Within PBEsol ΔSCF on r2SCAN+rVV10 geometries, a surface Si atom (bonded to 2 Si, and to F and N of the adsorbate; 0.5 Å above the adsorbate-free surface's top heavy atom) beside reacted NF3 (split into F2N (on Si) and F (on Si)) on Si(111), with one H on each top Si atom (coverage 0.87 per nm²) (remark: other products may be lower) is found to have a core-level Si 2p3/2 binding energy (from the vacuum level of the adsorbate-free surface, calibrated to one measured line) of 105.66 eV and a core-level Si 2p3/2 binding-energy shift (relative to the substrate's own line) of 1.53 eV.
Within DFT-r2SCAN, the Ti_Si substitutional defect at the coincidence-site-lattice interface of Si-terminated CoSi2(111) with β-phase Si3N4(0001) (one solute atom per 0.49 nm², matched at 4:1 surface cells, rotated by 0°, Si3N4 strained by -1.2% and -1.2%) (remark: this method missed its lab check; an idealized interface, with no sites tried inside the Si3N4; the fracture surfaces are metastable; includes a transfer of charge that parted faces wouldn't have) is found to have a Rice-Wang change in the work of separation per solute atom (negative if embrittling) (solute on the Si3N4 fracture surface) of 0.40 eV and a change in the work of separation per area (solute on the Si3N4 fracture surface) of 0.13 J/m².
V_O–S complex near the a-Al2O3/a-InGaZnO4 interface (6.4 Å into the amorphous InGaZnO4 from interface 1) was studied in DFT-r2SCAN (remark: one site in one model; the defect moves or rebonds away from this site; a lower structure may be missing; its depth differs with its charge; not checked against measurements), where its binding energy (positive if bound) relative to a free S atom (charge +2 before and after) equals 1.65 eV, its binding energy (positive if bound) relative to a free S atom (Fermi level at the VBM of amorphous InGaZnO4) equals 1.65 eV and its binding energy (positive if bound) relative to a free S atom (Fermi level at mid-gap of amorphous InGaZnO4) equals 1.65 eV.
a SrRuO3/t-BaTiO3 (P4mm)/SrRuO3 (001) junction with RuO2-terminated electrodes at zero bias (short circuit) (17 cation planes thick, ending in BaO, cubic perovskite SrRuO3 strained to fit the film, abrupt single-domain model, with La in place of all the outermost cations at its top interface, polarized away from the top interface) was studied in PBEsol on r2SCAN+rVV10 geometries (remark: not checked against measurements; sensitive to spin; a band edge is near the Fermi level in r2SCAN+rVV10, so carriers may spill into the film; sensitive to spin in the reference capacitor), where its shift of the top interface's electron barrier from the stoichiometric interface's equals -0.58 eV.
the reaction AlH3(N(CH3)3)* → AlH2(N(CH3)3)* + H* on Al-terminated θ-CuAl2(001) precovered with 1.1 dmap per nm² (1.83 nm² cell, dmap: 1-dimethylamino-2-propoxide) was studied in harmonic transition-state theory on rev-vdW-DF2 (remark: this method missed its lab check on clean surfaces' barriers; the surface itself rearranges; may be too fast, as any rise to the separated fragments isn't counted), where its log10 of the forward rate constant in s⁻¹ (200 °C) equals 8.2, its log10 of the forward rate constant in s⁻¹ (300 °C) equals 9.1, its log10 of the forward rate constant in s⁻¹ (400 °C) equals 9.8 and its log10 of the reaction probability per collision from the gas (300 °C, if the layer doesn't block it) equals 0.0.
the gas-phase ligand exchange PtF6 + AlH3 → PtHF5 + AlH2F was studied in CCSD(T)//ωB97X-D3(BJ) (remark: not checked against measurements; a large T1 diagnostic; a species has a lower, rearranged form; strong spin-orbit coupling is left out), where its reaction enthalpy at 298 K equals -280.8 kJ/mol.
silicon (space group Fd-3m) substitutionally doped with aluminum to 9.2×10²⁰ atoms/cm³ (1.85 atomic percent) (periodic array of neutral dopants, at the undoped r2SCAN lattice, no spin-orbit coupling) was studied in TASK on r2SCAN geometries (remark: the same calculation in HSE06 missed its lab check), where its optical effective mass of the holes equals 0.350 m_e and its unscreened plasma energy equals 1.90 eV.
Ge substituting for one Mo atom 4.0 Å beneath the stepped Mo(321) surface was studied in r2SCAN+rVV10 on rescaled rev-vdW-DF2 geometries (remark: the same calculation in rev-vdW-DF2 missed its lab check on pure metals), where its substitution energy (Ge taken from solid Ge, Mo returned to solid Mo) equals 0.07 eV.
gaseous Ni(dmap)⁺ (triplet, cation of: (1-dimethylamino-2-propoxo)nickel) was studied in ωB97X-D3(BJ), where its Ni-O distance equals 1.739 Å, its Ni-N distance equals 1.975 Å and its N-Ni-O angle equals 95 degrees.
Within r2SCAN ΔSCF, an In atom (neighbours O at 2.06, 2.07, 2.13, 2.16 and 2.26 Å; nearest metal Ga at 2.92 Å; 2.65 Å from the defect) at interstitial H (charge +1; as a hydroxyl; nearest metals In at 2.5 Å, In at 2.7 Å, Ga at 2.7 Å, In at 2.8 Å and In at 2.9 Å) in non-crystalline In–Ga–Zn oxide with [In]:[Ga]:[Zn] = 10:1:1 (remark: not checked against measurements; a learned potential made the glass; includes a lasting rearrangement of the glass; without the cell's charged background, about 0.2 eV higher per unit of positive charge) is found to have a core-level In 3d binding-energy shift (relative to its element's mean in the defect-free film) of 0.28 eV.
Within ωB97M-V//PBE0-D3(BJ), the gas-phase reaction Ru(thd)2(CO)2 + NH3 → Ru(NH2)(thd)(CO)2 + Hthd (thd: 2,2,6,6-tetramethyl-3,5-heptanedionato) (remark: not checked against measurements; the saddle lies below the separated products; the barrier from the reactants' complex may be much higher) is found to have an activation enthalpy at 298 K (one step, from separated reactants) of 134.2 kJ/mol, a Gibbs energy of activation at 298 K and 1 bar (one step, from separated reactants) of 179 kJ/mol, a Gibbs energy of activation at 500 K and 1 bar (one step, from separated reactants) of 210 kJ/mol and a Gibbs energy of activation at 700 K and 1 bar (one step, from separated reactants) of 242 kJ/mol.
Random substitution of nickel by platinum in NiSi (nickel monosilicide) (Pnma) (3.1 per 100 lattice sites, or 6% of the Ni sites, atoms at rest, averaged over directions) was studied in r2SCAN + Kubo-Greenwood on PBEsol geometries (remark: not checked against measurements; the extrapolation to zero broadening is over 20% unsure), where its residual resistivity equals 7.0 μΩ cm and its residual resistivity per defect concentration equals 2.2 μΩ cm per % of sites.
An F atom (in C4HF5; bonded to C; F-C 1.39 Å; one of 3 alike) of reacted hexafluorobutadiene (split into C4HF5 (with H from the slab, on N) and F (with no bond to the surface)) on AlN(0001), with NH2 on three in four of the top Al atoms and NH3 on the rest (coverage 1.00 per nm²) was studied in HSE06 ΔSCF on r2SCAN+rVV10 geometries (remark: not checked against measurements; the slab has an unscreened polarization field; other products may be lower), where its core-level F 1s binding-energy shift (relative to F bonded to C in gaseous C4F6, 1.31 Å from its heavy neighbour) equals -4.68 eV.
The reaction 1/2 H2(g) → H(surface) on initially bare Cu(111), after adsorbing 18.2 H per nm² (0.66 nm² cell) was studied in RPBE//r2SCAN+rVV10 (remark: r2SCAN+rVV10 missed its lab check), where its mean reaction energy (from zero up to this coverage) equals 0.06 eV and its mean reaction energy (from 13.7 per nm² up to this coverage) equals 0.34 eV.
the gas-phase dissociative ionization e⁻ + TeBr4 → TeBr3⁺ + Br + 2 e⁻ was studied in PBE0-D3(BJ)//ωB97X-D3(BJ) (remark: not checked against measurements), where its thermochemical threshold energy at 0 K equals 9.47 eV.
The (Zn(Ga)–Zn(Ga)) defect complex in InGaZnO4 (IGZO) (P2/m) (Ga and Zn ordered in rows, charge 0, spin 1, about C2h symmetry) was studied in r2SCAN on HSE06 geometries, where its net spin on all the Ga atoms equals 0.00 electrons, its net spin on all the In atoms equals -0.01 electrons, its net spin on all the O atoms equals 1.87 electrons and its net spin on all the Zn atoms equals 0.14 electrons.